Computed values

When MgHg₅S₂Te₄ (P3m1) is calculated with Hartree-Fock, the theoretical bandgap is 5.12 eV.
When Ca₂AuAs (R3m) is calculated with GW (G₀W₀@r²SCAN), the theoretical bandgap is 0.69 eV.
When Mg₃NbIr₄ (P4/mmm) is calculated with DFT (PBEsol), the theoretical bandgap is 0.00 eV.
When Pb₃Hg₅S₆Se₂ (P3m1) is calculated with HISS, the theoretical bandgap is 0.77 eV.